According to PBE+rVV10L, H1 Sn1 in P4_2/mmc has an average volume per atom of 16.5 Å^3/atom.
At the MACE-MPA-0 (machine-learned potential) level, Ba2 Hf3 O9 Sr1 in P4/mmm shows an isotropic shear modulus μ (Hill approximation) of 97.21 GPa, an E_Hill of 242.7 GPa, an elastic tensor component C11 of 311.4 GPa, an elastic tensor component C12 of 87.04 GPa, an elastic tensor component C13 of 85.21 GPa and an elastic tensor component C33 of 310.0 GPa.